DFT results

monoclinic Ga1 In1 Te4 Zn1 (space group C2) was studied in PBEsol+D3(BJ) (remark: doubtful: it includes the strain energy of another functional's geometry), where its ΔE_mix vs. I-4 ZnIn2Te4 and I-4 ZnGa2Te4 equals 0.402 meV atom⁻¹.